Simulation summary

r²SCAN run on rhombohedral strontium uranate(11-20) surface, 7.8 Å slab finished: IP = 5.00 eV
rVV10 run on In3Te4 [R-3m] finished: density of electronic states g(E) within roughly 0.4 eV on either side of the Fermi level = 0.308 states/eV per atom
HSE06 run on rhombohedral In3GaPSb3 [R3m, No. 160] finished: density of electronic states g(E) within roughly 0.4 eV on either side of the Fermi level = 0.036 states/eV per atom
GGA-PBEsol run on orthorhombic NbRhP [Pnma, No. 62] finished: density of electronic states g(E) within roughly 0.4 eV on either side of the Fermi level = 0.633 states/eV per atom
HSE06 run on wurtzite CdS [P63mc], Ni substituting for Cd, 1 in 18 finished: total magnetization of the cell = 2 μB, largest atomic spin magnetic moment = 1.603 μB
r²SCAN run on SrPd2In [P63/mmc] finished: a = 4.618 angstrom, c = 10.28 angstrom, volumetric mass density = 7.264 g/cm^3, ⟨dNN⟩ = 2.815 angstrom, minimum interatomic distance = 2.719 angstrom
GGA-PBEsol run on tetragonal Hf4Ru3Ir(100) surface [I4/mmm, No. 139], 4.6 Å slab finished: workfunction = 4.14 eV
rSCAN run on MgZrAuAg [F-43m], neutral Zr vacancy, 32-atom cell, from the pure elements (remark: doubtful: it includes the strain energy of another functional's geometry) finished: energy of formation = 1.63 eV